With optB88-vdW//rev-vdW-DF2, we obtain for the reaction CH3N(CH3)NH* → N(CH3)2* + NH* on N/Ti-terminated TiN(100) (remark: the same calculation in rev-vdW-DF2 missed its lab check) an activation barrier from the adsorbed reactant of 0.87 eV.
Calculations on Cu at an interstitial site (Cu_i) in monoclinic Ga2O3 (defects of charge +1 at 1 × 10²⁰ cm⁻³, no scattering by free electrons or holes) with HSE06 (partly with r2SCAN force constants) + T-matrix and Boltzmann transport (remark: the same calculation in r2SCAN missed its lab check on dopants that give free carriers; the defect's scattering is probably a little low) yield a mean phonon-defect scattering rate (1.5 THz) of 2.7 ns⁻¹, a mean phonon-defect scattering rate (2 THz) of 51 ns⁻¹, a mean phonon-defect scattering rate (3 THz) of 72 ns⁻¹, a mean phonon-defect scattering rate (4 THz) of 80 ns⁻¹ and a mean phonon-defect scattering rate (6 THz) of 85 ns⁻¹.
With r2SCAN-D4//ωB97X-D3(BJ), we obtain for the gas-phase dissociative ionization e⁻ + SnEtCl2 → SnCl2⁺ + C2H5 + 2 e⁻ (remark: not checked against measurements) a thermochemical threshold energy at 0 K of 10.63 eV.
Calculations on a C atom (in C2H4; bonded to 2 H and C, and to N of the surface) of reacted C2H4 (inserted into a surface Si-N bond) on NH2/NH-terminated a-Si3N4 (4.3 NH2 nm⁻², 4.3 NH nm⁻²) (areal coverage of 0.86 per square nanometer) with HSE06 ΔSCF on r2SCAN+rVV10 geometries (remark: its lab check passed, but had no case like this; one small patch, and a learned potential made the glass; the surface is metastable, as it has a lower form; other products may be lower) yield a core-level C 1s binding energy (from the vacuum level of the adsorbate-free surface, calibrated to one measured line) of 289.09 eV.
Calculations on 1,2,4-triazole adsorbed on bare W(110) (molecularly adsorbed at 0.88 per nm²) with rev-vdW-DF2 (remark: the same calculation in r2SCAN+rVV10 missed its lab check) yield an adsorption energy (negative if bound) of -2.21 eV.
With optB88-vdW//r2SCAN+rVV10, we obtain for (cyclopentadienyl)tris(dimethylamido)hafnium adsorbed on dried amorphous SiO2, with strained, exposed Si and 1.4 free OH per nm² (1.45 nm² cell) (remark: not checked against measurements; one patch of a glass that a learned potential made; the adsorbed molecule has a nearly broken bond; the slab has a lower form) a molecular adsorption energy (negative if bound) of -3.57 eV.
Calculations on a free-standing wire, 0.44 nm across and running along [100], of NbAs (I41md, #109) (longitudinal transport at 300 K, one 3-atom NbAs2 unit per period) with PBEsol on rescaled r2SCAN geometries (remark: not checked against measurements; very sensitive to the Fermi level) yield a ballistic conductance (Fermi level shifted by -0.2 eV) of 2.64 G₀, a ballistic conductance (Fermi level shifted by -0.1 eV) of 2.19 G₀, a ballistic conductance (Fermi level shifted by +0.1 eV) of 0.560 G₀ and a ballistic conductance (Fermi level shifted by +0.2 eV) of 0.776 G₀.
Calculations on the first intermediate in the aqueous cleavage of the Si-O bond of SiF3-OSi(NH2)3 (a cluster model of silicon oxynitride) by OH⁻ (3 further explicit waters, etchant at 1 mol/L, associative path; at this point: adduct) with ωB97M-V/SMD//B3LYP-D4 yield a Si-O Wiberg bond order (bond to the leaving group) of 0.72, an intrinsic atomic orbital charge on the central Si of 2.03 e and an intrinsic atomic orbital charge on the leaving O of -1.02 e.
Calculations on the reaction SiH3Me → SiH2Me* + H* (SiH3Me = methylsilane) on 2×1 reconstruction of the Si0.5Ge0.5 (100) surface terminated with one chlorine per dimerized atom (1.22 nm² surface unit cell) with rev-vdW-DF2//r2SCAN+rVV10 (remark: r2SCAN+rVV10 missed its lab check on barriers; one random arrangement of the alloy) yield an activation barrier (from the adsorbed state) of 1.64 eV and a transition-state energy (relative to the separated reactants) of 1.46 eV.
Calculations on the reaction F(g) → F(surface) on NiAl(110) + 4.3 F/nm² (adsorbed on the bare surface) (surface unit cell of 0.92 nm²) with r2SCAN+rVV10 (remark: this method missed its lab check; a rebuilt layer, which a real surface needn't reach) yield a mean reaction energy (from zero up to this coverage) of -4.99 eV.
With RPBE//rev-vdW-DF2, we obtain for the surface reaction Ir(hfac)(CO)2(ads) → Ir(CO)2(ads) + hfac(ads) on Ir(111) (hfac: hexafluoroacetylacetonate) (remark: DFT didn't follow the whole path) an activation barrier from the adsorbed reactant of 0.88 eV and an energy of the transition state relative to the gas-phase reactant of 0.81 eV.
Calculations on the aqueous reaction in which H2O2 oxidizes the silicon–silicon bond of Si(OH)2-Si on an edge of the hydrogen-capped ten-silicon cage representing the silicon (100) face (explicit solvation by 3 extra waters, 1 molar etchant, oxidation in more than one elementary step) with ωB97M-V/SMD//B3LYP-D4 (remark: this method missed its lab check; the change with temperature is unreliable) yield a Gibbs energy barrier at 80 °C (largest rise from the reactants or any minimum reached first) of 93.8 kJ/mol and a log10 of the Eyring rate per bond in s⁻¹ (80 °C, 1 mol/L of etchant) of -1.0.
With RPBE, we obtain for Cu_Al-V_Al pair in Cu2Al3 (P-3m1, #164) (remark: the same calculation in r2SCAN missed its lab check on diffusion in compounds; its lowest form is Cu vacancy plus 2 × Cu on Al's site) an effective formation energy (stoichiometric crystal at 300 °C) of 0.17 eV.
With DD-PBE0 on HSE06 geometries, we obtain for N on O's site next to N on O's site in α-Al2O3 (R-3c) (charge +2, spin 1, about C1 symmetry, nucleus: N with 1 N at 1.28 Å and 3 Al at 2.01 to 2.12 Å, part of the defect, 1.28 Å from the atom with the most spin) an isotropic ¹⁴N hyperfine coupling a of 10.3 MHz, an axial ¹⁴N hyperfine coupling b (A∥ = a + 2b) of -11.2 MHz, a quadrupole coupling eQVzz/h of ¹⁴N of -1.68 MHz and a net spin on the atom (in its Voronoi cell) of 0.802 electrons.
Calculations on interstitial Ru (Ru_i) diffusion in 4H-SiC (path: the lowest for long-range travel within one plane, charge 0) with r2SCAN meta-GGA (remark: a rival form or path lies close; not checked against measurements) yield a migration volume (positive if pressure raises the barrier) of 4.1 Å³, a slope of the migration barrier with tensile biaxial strain in the (001) plane of -281 meV/%, a slope of the migration barrier with tensile strain under uniaxial stress along [100] (minimum over orientations) of -202 meV/% and a slope of the migration barrier with tensile strain under uniaxial stress along [100] (maximum over orientations) of 37 meV/%.
Calculations on the reaction N(CH3)2* + CH3OH* → HN(CH3)2* + CH3O* on Mo(321) with r2SCAN+rVV10//rev-vdW-DF2 (remark: not checked against measurements) yield a reaction energy (each species adsorbed separately) of -0.53 eV.